Calculated properties

Within r2SCAN meta-GGA, a Ga atom (bonded to 5 O; 3.53 Å from the defect) at an O vacancy holding two H (charge +2; as one H on metal and a hydroxyl; the missing O was bonded to 1 Ga and 3 Zn; nearest metals Zn at 1.8 Å, Zn at 1.9 Å, Ga at 2.2 Å, Zn at 2.9 Å and Ga at 3.3 Å) in amorphous In-Ga-Zn-O (In:Ga:Zn = 1:3:2) (remark: such values missed their lab check; a learned potential made the glass) is found to have a ⁷¹Ga QCC (C_Q) of 15.8 MHz and an EFG tensor asymmetry of 0.21.
An O atom (bonded to 1 In and 2 Ga; 2.96 Å from the defect) at interstitial H (charge -1; as a hydroxyl; nearest metals Ga at 2.4 Å, Ga at 2.8 Å, Zn at 2.8 Å, In at 2.9 Å and In at 3.1 Å) in amorphous In-Ga-Zn oxide (In:Ga:Zn = 2:3:1) was studied in r2SCAN meta-GGA (remark: not checked against measurements; a learned potential made the glass; it may ionize in a larger cell; metals trap two of the electrons, and in HSE06 such forms are almost never as stable as charge +1; includes a lasting rearrangement of the glass; without the cell's charged background, about 0.2 eV higher per unit of positive charge; with the core hole its sign may differ), where its initial-state contribution to the O 1s binding energy shift from the average over O atoms in the defect-free film equals -0.20 eV and its initial-state O 1s core-level binding energy shift relative to the same atom in the defect-free structure equals -0.06 eV.
Within PBEsol ΔSCF on r²SCAN geometries, F on N's site next to S on N's site in wurtzite GaN (P63mc) (charge +1, atom: F with 3 Ga at 1.92 to 2.41 Å, part of the defect) (remark: such values missed their lab check, which had only other elements) is found to have a F 1s BE shift referenced to the fluorine-on-nitrogen defect with charge +2 of -1.28 eV.
Within r2SCAN meta-GGA, Si on Ir's site in amorphous Ir45Ta55 (mean over sites) (remark: this method missed its lab check; a learned potential made the glass; only 1 site gave a value; sites were chosen for an easy hop of the host's atom) is found to have an activation energy offset from iridium self-diffusion by vacancy hopping (migration energy difference minus vacancy binding energy) of -0.39 eV.
Within r²SCAN+rVV10 on r²SCAN geometries, brittle cleavage parallel to the (011̄2) crystallographic plane of hexagonal WC (P6̄m2, no. 187) (WC prototype, cleavage through the 0.41 Å interlayer gap, complementary C and W terminations) (remark: not checked against measurements; r2SCAN probably overstates the clean faces' magnetism) is found to have a Griffith work of fracture after relaxation in a 1×1 in-plane cell (both fracture surfaces together) of 9.29 J m-2, an unrelaxed work of separation (both surfaces combined) of 11.53 J m-2 and a σ_max of the rigid traction–separation curve (estimated at the r²SCAN peak position) of 85.3 GPa.
Within r2SCAN meta-GGA, Si on Y's site next to interstitial O in cubic Y2O3 (Ia-3) (charge +1, C1 symmetry, atom: the defect's Si, with 4 O as neighbours) is found to have a largest wavenumber from the one-atom partial Hessian (rest of the lattice frozen) of 650 1/cm, a single-atom vibrational frequency along the axis of intermediate stiffness with all other atoms frozen of 629 1/cm and a ν̃_E (softest axis, all other atoms fixed) of 518 1/cm.
Ga vacancy (V_Ga) near the heterojunction of pseudomorphic Al₀.₅Ga₀.₅N with GaN(0001) (in GaN, 6.2 Å from interface 1 (GaN (0001), Ga face, against Al₀.₅Ga₀.₅N), 4 N neighbours) was studied in r2SCAN meta-GGA (remark: one site in one model; the same calculation in HSE06 missed its lab check), where its thermodynamic charge-state transition energy (0/-1) from the valence band top of GaN equals 0.93 eV, its thermodynamic charge-state transition energy (-1/-2) from the valence band top of GaN equals 1.34 eV and its thermodynamic charge-state transition energy (-2/-3) from the valence band top of GaN equals 1.75 eV.
Within LAK on r²SCAN geometries, an In atom (bonded to 6 O; 3.15 Å from the defect) at an O vacancy holding two H (charge +2; as one H on metal and a hydroxyl; the missing O was bonded to 3 In; nearest metals In at 1.9 Å, In at 2.2 Å, In at 2.7 Å, In at 3.1 Å and In at 3.3 Å) in amorphous indium-zinc oxide (5:1 In:Zn) (remark: such values missed their lab check, which had only other elements; a learned potential made the glass) is found to have a ¹¹⁵In quadrupolar coupling constant C_Q of 90 MHz.